Computed values

Calculations on a Be dopant on a C site (Be_C) in 4H-silicon carbide (P63mc) (4H polytype, charge +1, spin 3/2, on the quasi-cubic site of C, about C3v symmetry, nucleus: C with 4 Si at 1.85 to 1.90 Å, 3.09 Å from the atom with the most spin, mean of 3 alike) with r²SCAN on HSE06 geometries (remark: this charge is never the stable one; in a test radical the isotropic part was over 25% off the all-electron value) yield an A_iso(¹³C) of 8.85 MHz and an anisotropic ¹³C HFC A_aniso (A∥ = A_iso + 2A_aniso) of 2.38 MHz.
Calculations on Pt on a lattice site (Pt_C) in cubic diamond (carbon) (charge -2, spin 1, about C3v symmetry, nucleus: C with 3 C at 1.47 to 1.50 Å and 1 Pt at 1.89 Å, 1.89 Å from the atom with the most spin, mean of 3 alike) with PBEsol on HSE06 geometries (remark: the ground state is unsure) yield an A_iso(¹³C) of 5.86 MHz, an anisotropic ¹³C HFC A_aniso (A∥ = A_iso + 2A_aniso) of 12.5 MHz and a spin density integrated over the atom's Voronoi cell of 0.211 electrons.